[PET-OMat-S+D3(BJ) (machine-learned potential)] AlAuSe2 (Pmn2_1, #31), -2.4% uniaxial deformation along [100]: average volume per atom = 23.2 Å³/atom
[rVV10] PbYPI2 (P-6m2, #187): average volume per atom = 42.3 Å³/atom